Computed values

We ran r2SCAN meta-GGA on FeCu7 (Fm-3m) and found that its magnetic moment per atom is 0.37 μB/atom.

When ordered Ga0.75Al0.25P0.5Sb0.25As0.25 (#1) (P = 1 GPa) is calculated with GFN1-xTB (tight binding), the average volume per atom is 23.3 Å^3/atom.

We ran HSE06 hybrid DFT on intermetallic Nb8Ti (#139) (-1.2% isotropic strain within the (100) plane) and found that its average volume per atom is 17.5 Å^3/atom.

When intermetallic NbFeIrNi (#47) is calculated with SCAN+rVV10, the DOS within ~0.2 eV of E_F is 0.397 states/eV per atom, the average Fermi velocity is 4.429 10⁵ m/s, the spin polarisation near the Fermi level is -60.20 % and the max. atomic spin moment m_s is 2.285 μ_B.

When ordered ScAs0.5Sb0.5 (#74) is calculated with optPBE-vdW (remark: doubtful: it includes the strain energy of another functional's geometry), the relative energy vs. R-3m ordering is 23.20 meV/atom.

When BaMgBiTaO6 (#216) is calculated with BEEF-vdW, the formation energy per atom is -2.47 eV atom⁻¹.

When TeSe3O (#1) (P = 2 GPa) is calculated with HSE06 hybrid DFT, the calculated band gap is 1.49 eV.

We ran MACE-MPA-0 (machine-learned potential) on Fe2CdSi (iron cadmium silicide) (#123) and found that its C44 is 76.25 GPa, its Voigt-Reuss-Hill Poisson ratio ν_VRH is 0.249, its longitudinal acoustic velocity (polycrystalline average) is 4.380 km s⁻¹, its transverse wave speed c_T in a polycrystalline solid is 2.531 km s⁻¹ and its Debye characteristic temperature from elastic data is 349.0 K.